With r2SCAN shifted to the HSE06 gap, we obtain for K₂TiSi₃O₉ (R3, no. 146) an energy at which direct absorption first reaches 1 per micrometre of 5.38 eV, a calculated optical absorption onset relative to E_g of 0.05 eV, an energy at which direct absorption first reaches 10 per micrometre of 5.41 eV, a 589 nm absorption coefficient due to k-conserving transitions of 0.00 per μm and a maximum theoretical PV efficiency for a 0.5-micrometer-thick absorber (direct absorption only) of 0.0 %.
Calculations on RbKTeO₃ (P3̄, no. 147) with r2SCAN shifted to the HSE06 gap yield an energy at which direct absorption first reaches 1 per micrometre of 4.93 eV, a calculated optical absorption onset relative to E_g of 0.18 eV, an energy at which direct absorption first reaches 10 per micrometre of 5.04 eV, a 589 nm absorption coefficient due to k-conserving transitions of 0.00 per μm and a maximum theoretical PV efficiency for a 0.5-micrometer-thick absorber (direct absorption only) of 0.0 %.
Calculations on HfSnCl6 (P-31c) with r2SCAN+rVV10 shifted to the HSE06 gap yield an energy at which direct absorption first reaches 1 per micrometre of 4.21 eV, a calculated optical absorption onset relative to E_g of 0.04 eV, an energy at which direct absorption first reaches 10 per micrometre of 4.22 eV, a 589 nm absorption coefficient due to k-conserving transitions of 0.00 per μm and a maximum theoretical PV efficiency for a 0.5-micrometer-thick absorber (direct absorption only) of 0.0 %.
Calculations on C₁₂H₂₁ClO₃Sn₂ (P1̄, no. 2) with r2SCAN+rVV10 shifted to the HSE06 gap yield an energy at which direct absorption first reaches 1 per micrometre of 5.68 eV, a calculated optical absorption onset relative to E_g of 0.33 eV, an energy at which direct absorption first reaches 10 per micrometre of 5.93 eV, a 589 nm absorption coefficient due to k-conserving transitions of 0.00 per μm and a maximum theoretical PV efficiency for a 0.5-micrometer-thick absorber (direct absorption only) of 0.0 %.
Calculations on SrHf(AsO₄)₂ (C2/m, no. 12) with r2SCAN shifted to the HSE06 gap yield an energy at which direct absorption first reaches 1 per micrometre of 6.28 eV, a calculated optical absorption onset relative to E_g of 0.41 eV, an energy at which direct absorption first reaches 10 per micrometre of 7.06 eV, a 589 nm absorption coefficient due to k-conserving transitions of 0.00 per μm and a maximum theoretical PV efficiency for a 0.5-micrometer-thick absorber (direct absorption only) of 0.0 %.
Calculations on ordered K₁.₅Na₀.₅SO₃ (P3̄m1, no. 164) with r2SCAN shifted to the HSE06 gap yield an energy at which direct absorption first reaches 1 per micrometre of 6.39 eV, a calculated optical absorption onset relative to E_g of 0.20 eV, an energy at which direct absorption first reaches 10 per micrometre of 6.47 eV, a 589 nm absorption coefficient due to k-conserving transitions of 0.00 per μm and a maximum theoretical PV efficiency for a 0.5-micrometer-thick absorber (direct absorption only) of 0.0 %.
Calculations on Ba₃Cr₂H₁₂ (P3̄m1, no. 164) with r2SCAN shifted to the HSE06 gap yield an energy at which direct absorption first reaches 1 per micrometre of 4.63 eV, a calculated optical absorption onset relative to E_g of 0.24 eV, an energy at which direct absorption first reaches 10 per micrometre of 5.25 eV, a 589 nm absorption coefficient due to k-conserving transitions of 0.00 per μm and a maximum theoretical PV efficiency for a 0.5-micrometer-thick absorber (direct absorption only) of 0.0 %.
With r2SCAN shifted to the HSE06 gap, we obtain for Cs₂NaIrH₆ (P3̄m1, no. 164) an energy at which direct absorption first reaches 1 per micrometre of 4.42 eV, a calculated optical absorption onset relative to E_g of 0.54 eV, an energy at which direct absorption first reaches 10 per micrometre of 5.27 eV, a 589 nm absorption coefficient due to k-conserving transitions of 0.00 per μm and a maximum theoretical PV efficiency for a 0.5-micrometer-thick absorber (direct absorption only) of 0.0 %.